Crystal	Space group	Case	Method	Remark	Result
chalcopyrite-type CuPN2	-	Nb_{Cu}, site fraction 1/10	PBEsol	-	M_tot per cell 3.926 μB; highest spin moment of any atom 1.458 μB
Zr2MnPt9	P4/mmm	N_{i}^{0}, simulation box of 24 atoms	HISS	-	M_tot per cell 8.878 μB
CsK4CuO2Se	P4/mmm	F_{O}, site fraction 1/8	r2SCAN	-	M_tot per cell 0.998 μB; highest spin moment of any atom 0.101 μB
tellurobismuthite (bismuth(III) telluride)	-	Ta_{Bi}, site fraction 1/14	PBEsol	doubtful: the moment doesn't fit the electron count, so bands are partly filled on this k-mesh	M_tot per cell 1.736 μB; highest spin moment of any atom 1.273 μB
CoZnO2	Pc	Co_{Zn}^{0}, simulation box of 32 atoms	HSEsol	-	M_tot per cell 3 μB; highest spin moment of any atom 2.440 μB
hexagonal delafossite YCuO2	-	W_{Cu}, site fraction 1/8	PBEsol	-	M_tot per cell 1 μB; highest spin moment of any atom 0.390 μB
cinnabar (mercuric sulfide)	P3_221	Ir_{Hg}, site fraction 1/12	vdW-DF2	-	M_tot per cell 1 μB; highest spin moment of any atom 0.480 μB
Ga2SeS	-	Bi substituting for Se in a sheet, 1 in 8	r2SCAN+D4	-	M_tot per cell 1 μB; highest spin moment of any atom 0.251 μB
3R β-CuCNS	R3m	B_{C}, site fraction 1/13	r2SCAN+rVV10	doubtful	M_tot per cell 0.500 μB; highest spin moment of any atom 0.093 μB
orthorhombic lanthanum indate	Pnma	Re_{In}, site fraction 1/8	PBEsol	-	M_tot per cell 2 μB
L12 Pt3Sn	Pm-3m	Ru_{Sn}, site fraction 1/8	HSE06	doubtful	M_tot per cell 5.562 μB
rhombohedral arsenic tritelluride	-	Mn_{As}, site fraction 1/14	r2SCAN+rVV10	-	M_tot per cell 4 μB; highest spin moment of any atom 4.175 μB